First-principles data

| Compound | Symmetry | System | Functional | Remark | Result |
|---|---|---|---|---|---|
| TaP | Cmcm | +2% biaxial strain in the (001) plane, other dimensions held | SevenNet-0 (machine-learned potential) | doubtful: it relaxed to a cell whose proportions differ from the given one's by over 8% | strain energy Es 16.43 meV/atom; avg. in-plane stress (+ = tension) 8.156 GPa |
| triclinic In₂Au₃Pd₂Ni₂ | P1 | Cm-ordered | PBEsol | - | mean density of states in a window of roughly ±0.4 eV centred on EF 0.561 states/eV per atom |
| rhombohedral AlLuB₂O₆ | R3̄ | under biaxial strain of +2.4% in the (0001) plane, other dimensions fixed | r2SCAN | - | median energy of optical transitions 11.87 eV; strain energy Es 16.24 meV/atom; avg. in-plane stress (+ = tension) 11.71 GPa |
| triclinic Sn₆H₁₆O₄P₂ | P1̄ | - | rVV10 | doubtful: it relaxed to a cell whose proportions differ from the given one's by over 8% | hole conductivity effective mass (directional harmonic mean) 1.420 m₀ |